First-principles data

Within PBEsol, a (100)-oriented surface of ThCr2Si2-type BaPd2As2 (film 8.9 angstroms in thickness) is found to have a surface energy σ of 0.77 J/m². Within PBE, a (100)-oriented surface of TiVO4 (I-4m2) (film 7.5 angstroms in thickness) is found to have a net spin moment of 0.13 μB per atom. Within PBEsol, a (100)-oriented surface of tapiolite FeTa2O6 (film 9.6 angstroms in thickness) is found to have an average distance from each atom to its closest neighbor of 1.924 Å, a slab thickness between the outermost nuclei of 9.260 Å and a minimum distance between any two atoms of 1.851 Å. Within r2SCAN, a neutral Sn vacancy (site 7 of 9) in Sn9Si (Cm) (30-atom cell) is found to have a density of states within about 0.4 eV of the Fermi energy of 0.279 states/eV per atom.